r2SCAN+U run on ordered K₀.₅Na₀.₅MoO₂ (P6₃/mmc) finished: bulk modulus = 109 GPa
DFT (r2SCAN) run on MgPtIn (F-43m) finished: bulk modulus = 93 GPa
DFT (r2SCAN) run on Sr2Ca2As2O (I4/mmm) finished: bulk modulus = 57 GPa
DFT (r2SCAN) run on SrCu₂InSn intermetallic (P4/nmm) finished: bulk modulus = 62 GPa
DFT (r2SCAN) run on Ta₁₁Al₄ intermetallic (P4₂/mnm) finished: bulk modulus = 186 GPa
DFT (r2SCAN) run on RbNaCaI3Br (Pnma) finished: bulk modulus = 13 GPa
DFT (r2SCAN) run on Sr₃GeO₅ (P4/ncc) finished: bulk modulus = 54 GPa
DFT (r2SCAN) run on nickel iron aluminum telluride (NiFe₂AlTe₂) (P6₃/mmc) finished: bulk modulus = 36 GPa